First-principles data

NbMoSe4, sheet by PBEsol => lattice parameter a 3.351 Å, lattice constant b 5.804 Å, nearest-neighbor distance averaged over all atoms 2.538 Å, thickness d from the bottommost to the topmost atom 3.359 Å
ordered W0.5Mo0.5B2 (space group R-3m), (10-10) in-plane biaxial strain of +0.75% by PBEsol => lattice parameter a 2.996 Å, unit-cell parameter c 42.02 Å, D_calc 9.798 g/cm3, nearest-neighbor distance averaged over all atoms 1.932 Å, shortest center-to-vertex distance in the W coordination polyhedron 2.218 Å, longest W bond length in the first coordination shell 2.389 Å